Computed values

Compound	Space group	Case	Theory	Remark	Result
polar orthorhombic (Pca21) HfO2 with Lu on 3.12% of the cation sites and Nb on 3.12% of the cation sites	-	stress-free, one quasi-random Hf30LuNbO64 cell	r2SCAN+rVV10	not checked against measurements	average high-frequency dielectric constant ε∞ 4.78
a (001) superlattice of rutile TiO2 and SnO2	-	3 and 3 cation planes in turn, stress-free, space group Amm2, the ideal rutile cell's axes a ≤ b, single domain at 0 K and fixed strain	LDA	the same calculation in r2SCAN+rVV10 missed its lab check; the cell is polar, so this may be a frozen ferroelectric's response; undoped rutile TiO2 comes out much too soft	average static permittivity ⟨εs⟩ 64.4; cross-plane static dielectric constant κ 24.6; static εr (E ∥ a) 84.3; b-axis static dielectric constant 84.3; zero-frequency relative permittivity for E ∥ c 24.6
Si(100)-p(2×2) (clean, buckled dimers)	-	surface Si atom (bonded to 3 Si, and to C of the adsorbate; 0.4 Å below the adsorbate-free surface's top heavy atom) beside intact adsorbed COS, coverage 0.85 per nm²	r2SCAN on r2SCAN+rVV10 geometries	partly dissociated, with a bond stretched by over 18%	initial-state Bader charge of Si (no core hole) 0.56 e; final-state Bader charge of Si, including the core-hole charge -0.78 e
pentatungsten trisilicide	I4/mcm	-	RPBE + Boltzmann transport	the same calculation in r2SCAN missed its lab check; the mean free path is too short for Boltzmann transport to be reliable	ρph along the a axis at 295 K 52.7 μΩ cm; phonon-limited electrical resistivity along c at 295 K 63.7 μΩ cm; direction-averaged phonon-limited resistivity at 295 K 55.9 μΩ cm